Simulation summary

Formula	Symmetry	Functional	Remark	Compression modulus [GPa]
tetragonal Mn2CaSi2N	I4/mmm, No. 139	hybrid DFT (HSE06)	not the ground state; doubtful	74
orthorhombic Mg3Te2Se	Immm, No. 71	PBEsol+D3(BJ)	-	59
orthorhombic GaBNP	Pmc21, No. 26	DFT (r2SCAN)	-	170
Sr4TeSe3	P4/mmm	SevenNet-l3i5 (machine-learned potential)	-	37